Computed values

Compound & Symmetry & Functional & Result \\
\hline
C6H8N10 & #14 & r2SCAN+D4 & incompressibility 18 GPa \\
InTeS & Pc & r2SCAN+rVV10 & mean atomic volume 28 Å^3/atom \\
α-ZrNI & #59 & r2SCAN+rVV10 & incompressibility 42 GPa \\
Ruddlesden-Popper SrLa2Al2O7 & I4/mmm & G0W0@r2SCAN (with r2SCAN's spin-orbit coupling added) & theoretical min. direct gap (G0W0, incl. SOC) 5.66 eV; theoretical G0W0+SOC direct–fundamental gap difference 0.27 eV \\